Rb2CuCl2F2 [I4/mmm] by r²SCAN+U → V<sub>zz</sub> at the F nucleus 9.68 ×10²¹ V/m², asymmetry parameter η of the F EFG tensor 0.18
Cl<sub>6</sub>CuK<sub>2</sub>Rh [#225] by r2SCAN → V<sub>zz</sub> at the K nucleus 0.00 ×10²¹ V/m², V<sub>zz</sub> at the Cu nucleus 0.00 ×10²¹ V/m², V<sub>zz</sub> at the Rh nucleus 0.00 ×10²¹ V/m², V<sub>zz</sub> at the Cl nucleus 21.5 ×10²¹ V/m², asymmetry parameter η of the Cl EFG tensor 0.00, magnitude of C<sub>Q</sub>(Cl) 42.4 MHz